Calculated properties

Calculations on Ti3Pb2O8 (110) [C2/m] (16.0 Å film) with PBEsol yield a calculated band gap of 1.93 eV.